DFT (r2SCAN) predicts that lanthanum platinum borocarbide [I4/mmm] has a formation energy of -0.72 eV/atom. r2SCAN+rVV10 gives K₂SiTe₃ [P2₁/m] a formation energy of -0.67 eV/atom. DFT (r2SCAN) gives GaTlCa [P6̄m2] a formation energy of -0.46 eV/atom. DFT (r2SCAN) gives BeYbSi [P6₃/mmc] a formation energy of -0.53 eV/atom. r2SCAN+rVV10 gives SrSe₂C₂N₂ [C2/c] a formation energy of -0.43 eV/atom. DFT (r2SCAN) gives CrKTe₂ [R3̄m] a formation energy of -0.81 eV/atom. DFT (r2SCAN) predicts that Al₂Ru₂Ti [I4/mmm] has a formation energy of -0.83 eV/atom. r2SCAN+rVV10 predicts that Bi₂TlCsS₄ [Pm] has a formation energy of -0.71 eV/atom. r2SCAN+rVV10 predicts that HfLu₂Se₄ [Cmmm] has a formation energy of -1.80 eV/atom. r2SCAN+rVV10 gives RbBS₈ [C2] a formation energy of -0.39 eV/atom. r2SCAN+rVV10 gives Pt₂OCl₂ [I4₁/amd] a formation energy of -0.45 eV/atom. DFT (r2SCAN) predicts that SnCdK₂S₄ [I4̄] has a formation energy of -1.02 eV/atom. DFT (r2SCAN) predicts that LaYAc2Sb2 [P-4m2] has a formation energy of -0.97 eV/atom. r2SCAN+rVV10 gives SrSn3As4 [R-3m] a formation energy of -0.39 eV/atom. DFT (r2SCAN) predicts that RbNbIF5 [P1] has a formation energy of -2.95 eV/atom. DFT (r2SCAN) gives cubic Na3SbSe4 [I-43m] a formation energy of -0.88 eV/atom. DFT (r2SCAN) gives KGeBrCl₂ [Pnma] a formation energy of -1.39 eV/atom. DFT (r2SCAN) predicts that bismuth metasilicate [Cmcm] has a formation energy of -1.98 eV/atom. DFT (r2SCAN) predicts that Nb₃KO₇ [I4̄m2] has a formation energy of -2.74 eV/atom. r2SCAN+rVV10 predicts that CaB₃C₃ [P6̄2m] has a formation energy of -0.19 eV/atom. r2SCAN+rVV10 predicts that ordered K₀.₅Na₀.₅Bi [P4/mmm] has a formation energy of -0.38 eV/atom. r2SCAN+rVV10 gives Hg₂LaI₃ [Cmcm] a formation energy of -1.09 eV/atom. DFT (r2SCAN) predicts that cesium arsenate [Cm] has a formation energy of -1.82 eV/atom. Experiment gives Cs3AsO4 (phase not stated) a formation enthalpy of -1668.5 kJ/mol, or -2.1616 eV/atom (298.15 K). DFT (r2SCAN) predicts that Ba₃O₄ [I4/mmm] has a formation energy of -2.44 eV/atom. r2SCAN+rVV10 predicts that Ti₅HfBa₆O₁₈ [Amm2] has a formation energy of -3.52 eV/atom. r2SCAN+rVV10 predicts that Sr₃RuC₄N₄ [Cm] has a formation energy of -0.61 eV/atom. DFT (r2SCAN) gives ordered Cs₀.₅Na₀.₅HS [I4/m] a formation energy of -0.86 eV/atom. DFT (r2SCAN) gives VCsTeO₆ [P4₁] a formation energy of -1.87 eV/atom. r2SCAN+rVV10 predicts that TaSe₂Br₂ [C2/m] has a formation energy of -0.83 eV/atom. DFT (r2SCAN) gives BeB₂C₂ [P6₃/mmc] a formation energy of -0.12 eV/atom. DFT (r2SCAN) gives Li₃Br₂Cl [P3̄m1] a formation energy of -1.84 eV/atom. DFT (r2SCAN) gives BePd₆ [I222] a formation energy of -0.11 eV/atom.